DFT results

a-InGaZnO4 model prepared by cooling at 3 K/ps, O atom (bonded to 1 In and 3 Zn; 3.43 Å from the defect) at interstitial H (charge -1; as a hydroxyl; nearest metals Zn at 2.3 Å, Zn at 2.6 Å, Zn at 2.6 Å, In at 2.7 Å and Zn at 2.9 Å); HSE06 on r2SCAN geometries (remark: such values missed their lab check; a learned potential made the glass; metals trap two of the electrons, and in HSE06 such forms are almost never as stable as charge +1; includes a lasting rearrangement of the glass); ¹⁷O C_Q: 3.36 MHz